Within PET-MAD-S 1.6 (machine-learned potential), monoclinic InAl$_{5}$Sb$_{2}$As$_{4}$ [Pm, no. 6] is found to have a bulk modulus of 59 GPa. hexagonal NbMnAs [P$\bar{6}$2m, no. 189] was studied in r2SCAN (remark: not the ground state; doubtful), where its bulk modulus equals 136 GPa. cubic HfTaFe$_{4}$ [F$\bar{4}$3m, no. 216] was studied in MACE-MPA-0 (machine-learned potential), where its bulk modulus equals 181 GPa. Within MACE-MPA-0 (machine-learned potential), orthorhombic Zr$_{2}$TiPt$_{2}$NiGe$_{3}$ [Imm2, no. 44] is found to have a bulk modulus of 155 GPa. Within PBEsol, SrCa2Cu9 [C2/m] (remark: doubtful: it relaxed to a cell whose proportions differ from the given one's by over 8%) is found to have a bulk modulus of 83 GPa. triclinic Rb$_{8}$SiGeO$_{8}$ [P1, no. 1] was studied in MACE-MPA-0 (machine-learned potential), where its bulk modulus equals 33 GPa. monoclinic SrTcO$_{3}$ [C2/m, no. 12] was studied in PBEsol, where its bulk modulus equals 95 GPa. Within SevenNet-0 (machine-learned potential), tetragonal Sc$_{2}$MoSi$_{2}$ [P4/mbm, no. 127] is found to have a bulk modulus of 131 GPa. La3ScLu4S12 [Pm] was studied in PET-OMAD-S (machine-learned potential), where its bulk modulus equals 58 GPa. In6As5P [P31m] was studied in GFN1-xTB (tight binding), where its bulk modulus equals 56 GPa. Within PET-MAD-S 1.6 (machine-learned potential), monoclinic SrWGaO$_{5}$ [C2/c, no. 15] is found to have a bulk modulus of 116 GPa. Within PBEsol, monoclinic Ca$_{3}$Sn$_{2}$PbHg$_{3}$O$_{6}$Cl$_{6}$ [Cm, no. 8] is found to have a bulk modulus of 47 GPa. Within PET-OMAD-S (machine-learned potential), monoclinic Pd$_{5}$AuAl$_{6}$ [P2/m, no. 10] is found to have a bulk modulus of 149 GPa. ilmenite-type ZnTiO$_{3}$ was studied in PET-MAD-S 1.6+D3(BJ) (machine-learned potential), where its bulk modulus equals 187 GPa. Within PET-MAD-S 1.6+D3(BJ) (machine-learned potential), monoclinic Al$_{2}$S$_{2}$Se [C2/m, no. 12] is found to have a bulk modulus of 37 GPa. tetragonal Zr$_{2}$TiZn$_{3}$ [P4/mmm, no. 123] was studied in PBEsol, where its bulk modulus equals 121 GPa. orthorhombic TiNb$_{3}$Al$_{6}$Pt$_{6}$ [Pmm2, no. 25] was studied in PBEsol, where its bulk modulus equals 183 GPa. Within MACE-MPA-0 (machine-learned potential), RhPdAu7 [Imm2] is found to have a bulk modulus of 145 GPa. Within MACE-MPA-0 (machine-learned potential), orthorhombic Hf$_{2}$ZrFe$_{6}$Al$_{3}$ [Immm, no. 71] is found to have a bulk modulus of 152 GPa. monoclinic Na$_{4}$Ag$_{2}$ICl$_{5}$ [C2/m, no. 12] was studied in MACE-MPA-0 (machine-learned potential), where its bulk modulus equals 24 GPa. orthorhombic MgZr$_{2}$N$_{3}$ [Pnma, no. 62] was studied in PBEsol, where its bulk modulus equals 231 GPa. SrHfIr2Al [I-4m2] was studied in SevenNet-0 (machine-learned potential), where its bulk modulus equals 114 GPa. Within MACE-MPA-0 (machine-learned potential), tetragonal CrCo$_{8}$ [I4/mmm, no. 139] is found to have a bulk modulus of 206 GPa. tetragonal Mg$_{2}$Y [I4$_{1}$/amd, no. 141] was studied in MEAM (force field), where its bulk modulus equals 41 GPa.